r²SCAN+U gives Ba₂AlMoO₆ (I4/mmm, tetragonal) an electrons per atom (filled shells, Ba 5p) of 5.9, a band centre from the valence band top (filled shells, Ba 5p) of -11.34 eV, an electrons per atom (filled shells, Al 3p) of 0.7, a band centre from the valence band top (filled shells, Al 3p) of -5.37 eV, an electrons per atom (filled shells, Mo 4d) of 3.6 and a band centre from the valence band top (filled shells, Mo 4d) of -4.83 eV.

r2SCAN predicts that YbOs2Si2 (I4/mmm) has an electrons per atom (filled shells, Si 3p) of 2.8 and a band centre from the Fermi level (filled shells, Si 3p) of -3.98 eV.

r²SCAN+U predicts that K₃AgPu₂O₉ (P3̄m1, trigonal) has an electrons per atom (filled shells, Pu 5f) of 4.7, a band centre from the valence band top (filled shells, Pu 5f) of -2.56 eV, an electrons per atom (filled shells, O 2p) of 4.6 and a band centre from the valence band top (filled shells, O 2p) of -2.76 eV.

r2SCAN predicts that Ca2CdTeO6 (P21/c) has an electrons per atom (filled shells, Cd 4d) of 9.9, a band centre from the valence band top (filled shells, Cd 4d) of -6.24 eV, an electrons per atom (filled shells, Te 5s) of 0.7, a band centre from the valence band top (filled shells, Te 5s) of -9.10 eV, an electrons per atom (filled shells, Te 5p) of 1.2 and a band centre from the valence band top (filled shells, Te 5p) of -4.89 eV.

r2SCAN gives BaZn6Ga12 (R-3m) an electrons per atom (filled shells, Ga 4p) of 2.3 and a band centre from the Fermi level (filled shells, Ga 4p) of -3.66 eV.

r²SCAN+U predicts that RbCa₂PuCl₈ (P2/m, monoclinic) has an electrons per atom (filled shells, Rb 4p) of 6.0, a band centre from the valence band top (filled shells, Rb 4p) of -9.40 eV, an electrons per atom (filled shells, Pu 6d) of 1.7, an electrons per atom (filled shells, Pu 5f) of 5.2, a band centre from the valence band top (filled shells, Pu 5f) of -0.68 eV and an electrons per atom (filled shells, Cl 3p) of 5.6.

r2SCAN predicts that Sc₄Ge₂C (I4/mmm, tetragonal) has an electrons per atom (filled shells, Sc 3d) of 1.7, a band centre from the Fermi level (filled shells, Sc 3d) of -2.49 eV, an electrons per atom (filled shells, Ge 4s) of 1.5, a band centre from the Fermi level (filled shells, Ge 4s) of -8.49 eV, an electrons per atom (filled shells, Ge 4p) of 3.5 and a band centre from the Fermi level (filled shells, Ge 4p) of -2.21 eV.

r²SCAN+rVV10 gives Rb₃Pa₂UAs₆ (C2/m, monoclinic) an electrons per atom (filled shells, Rb 4p) of 6.0, a band centre from the valence band top (filled shells, Rb 4p) of -11.20 eV, an electrons per atom (filled shells, Pa 6d) of 2.9, an electrons per atom (filled shells, Pa 5f) of 1.6, a band centre from the valence band top (filled shells, Pa 5f) of -0.61 eV and an electrons per atom (filled shells, U 6d) of 2.7.